a single Al adatom at an A-type step on Al(111) with W in every other edge site was studied in PBEsol (remark: the adatom is metastable, as it's lower once it enters or rearranges the surface; probably depends on the cell's size; the added element's arrangement is assumed), where its dNN(W) at the step foot equals 2.63 Å, its Bader atomic charge at the step foot equals 0.30 e and its magnitude of the Hirshfeld spin moment at the step's foot equals 0.00 μ_B.

a single germanium atom on the (211) face of tungsten was studied in PBEsol, where its nearest W neighbor distance in the transition-state geometry of the most favorable hop equals 2.60 Å, its height above the topmost atom of the clean surface at the saddle point of the lowest-barrier hop equals 1.36 Å, its q_Bader at the saddle point of the easiest hop equals -0.28 e and its adatom spin moment magnitude (Hirshfeld) at the lowest-barrier hopping saddle point equals 0.00 μ_B.